{"compound": "LaAu2ScO4", "space_group": "C2/m", "method": "r²SCAN", "remark": "doubtful", "directionally averaged hole effective mass (harmonic mean) [m_0]": 0.919}
{"compound": "LiBC4N4", "space_group": "P-43m", "method": "SCAN+rVV10", "remark": "doubtful", "directionally averaged hole effective mass (harmonic mean) [m_0]": 3.138}
{"compound": "monoclinic Cu7 Na1 O4", "space_group": "#12", "method": "rSCAN", "directionally averaged hole effective mass (harmonic mean) [m_0]": 0.874}
{"compound": "orthorhombic Hf1 S2", "space_group": "#29", "method": "r²SCAN", "directionally averaged hole effective mass (harmonic mean) [m_0]": 0.392}
{"compound": "C18H8N4O2", "space_group": "C2/m", "system": "at 0.5 GPa", "method": "r²SCAN", "directionally averaged hole effective mass (harmonic mean) [m_0]": 1.816}
{"compound": "triclinic ordered Sn1.5Ge1.5Cl8", "space_group": "#1", "system": "+4.5% axial strain in the [100] direction", "method": "r2SCAN+rVV10", "directionally averaged hole effective mass (harmonic mean) [m_0]": 1.149, "strain energy [meV atom⁻¹]": 4.111, "stress along the uniaxial loading direction (positive for tension) [GPa]": 1.033}
{"compound": "trigonal Ba2 Sr1 Te3", "space_group": "#164", "system": "in the unit cell of SrPb2Te3", "method": "LDA (VWN)", "directionally averaged hole effective mass (harmonic mean) [m_0]": 0.319}
{"compound": "trigonal Li1 Na1 S4 Sc2", "space_group": "#156", "system": "(0001)-plane biaxial strain: -4.5%", "method": "r²SCAN", "directionally averaged hole effective mass (harmonic mean) [m_0]": 0.493, "strain energy [meV atom⁻¹]": 41.05, "mean in-plane stress (negative in compression) [GPa]": -8.048}